First-principles data

Co (Fm-3m), decohesion between adjacent (100) planes, interlayer spacing 1.73 Å at the cleavage plane by DFT (PBEsol) -> rigid separation energy (at a rigid opening of 0.15 Å) 0.152 J/m², rigid separation energy (at a rigid opening of 0.3 Å) 0.526 J/m², rigid separation energy (at a rigid opening of 0.45 Å) 1.033 J/m², rigid separation energy (at a rigid opening of 0.6 Å) 1.604 J/m², rigid separation energy (at a rigid opening of 0.64 Å) 1.761 J/m², rigid separation energy (at a rigid opening of 0.8 Å) 2.380 J/m²